Simulation summary

Hf4ZrC2N3 [C2/m, No. 12] by PET-OMAD-S (machine-learned potential) => formation energy -1.63 eV/atom
BaIrSnGe [P4/nmm, No. 129] by DFT-LDA (remark: doubtful: it includes the strain energy of another functional's geometry) => formation energy -0.54 eV/atom
Mg4IrRhGe2 [P-6m2, No. 187] by PET-OMat-S (machine-learned potential) => formation energy -0.48 eV/atom
Ta3MoAsP3 [Amm2] by GGA-PBEsol => formation energy -0.84 eV/atom
In7P2As2Sb3 [R3m] by r²SCAN => formation energy -0.28 eV/atom
Au2AgZn [R-3m, No. 166] by SG4 (remark: doubtful: it includes the strain energy of another functional's geometry) => formation energy -0.09 eV/atom
Ca8BiSbTe4Br2 [C222] by WC => formation energy -1.53 eV/atom
Au5Ag4Al [P4/mmm, No. 123] by DFT-LDA (remark: doubtful: it includes the strain energy of another functional's geometry) => formation energy -0.11 eV/atom
C8N4H24BrCl [P21, No. 4] by r²SCAN => formation energy -0.30 eV/atom
La3PtCu [C2/m, No. 12] by r²SCAN => formation energy -0.56 eV/atom
Ti4AuIn3 [P4/mmm, No. 123] by HSE (remark: doubtful: it includes the strain energy of another functional's geometry) => formation energy -0.24 eV/atom
CuNi5Ag6Al4 [Fmm2, No. 42] by r²SCAN => formation energy -0.05 eV/atom